At the PBE+D3(BJ) level, monoclinic Sn4TeSSe6 [Cm] shows an E_mix (ref. Sn2SSe3 and Sn2TeSe3, both C2/m) of 9.512 meV atom⁻¹.